Calculated properties

Task: estimate the HSE06 result for W2IrNi (P4/mmm).
Answer: theoretical band gap 0.0 eV

Task: estimate the HSE06+D3 result for TeAsCl (P63mc) (-1.2% uniaxial strain along [1-100]).
Answer: mean transverse strain 0.355 %

Q: What does r2SCAN give for KBeSb (P63/mmc)?
A: The mean electron effective mass is 0.49 m_e.

Task: estimate the PBEsol result for Ba3SrAsSe2I (Pm).
Answer: bulk modulus 35 GPa

Q: What does HISS give for RePt2 (Cmcm)?
A: The theoretical band gap is 0.0 eV.

Q: What does HSE03 give for SrAuIn2Ge (I4mm) (+0.5% uniaxial strain along [110])?
A: The volume is 25 Å³/atom.

Q: What does vdW-DF-cx give for CuAu-ordered copper aluminum selenide (+1.6% uniaxial strain along [110], other dimensions held) (remark: doubtful: differences from other cells or methods may come from unequal k-meshes, smearings or other settings; without LO-TO splitting)?
A: The highest zone-center phonon frequency is 369 cm-1.

Task: estimate the SCAN+rVV10 result for MoNiGe (P-6m2).
Answer: volume 13 Å³/atom

Q: What does WC give for Ba2LaRuO6 (P-1) (remark: not the ground state; doubtful: the gap is so narrow that the bands may be crossed or inverted)?
A: The theoretical band gap is 0.1 eV.

Q: What does PBEsol give for NaRb2N (C2)?
A: The formation energy is 0.4 eV/atom.

Task: estimate the B3LYP result for Rb2PtSe2 (Immm) (+3.6% biaxial strain in the (100) plane).
Answer: theoretical smallest direct gap 2.839 eV, energy relative to the unstrained cell 12.10 meV/atom and mean in-plane stress, positive in tension 1.599 GPa

Task: estimate the GW (G₀W₀@PBE) result for half-Heusler titanium cobalt antimonide (+2.4% biaxial strain in the (001) plane, other dimensions held).
Answer: theoretical smallest direct gap 1.923 eV